Compound; Space group; System; Method; DOS within ~0.4 eV of E_F [states/eV per atom]
Nb₄CN₃; No. 65; -; WC; 0.415
MoNbS₂Se₂; No. 187; neutral molybdenum vacancy, 24 atoms per supercell; r2SCAN+rVV10; 0.675
AlHfN; No. 31; -; GGA-PBE; 0.259
Nb₃ZrSi₂C₆; No. 156; -; AM05; 0.288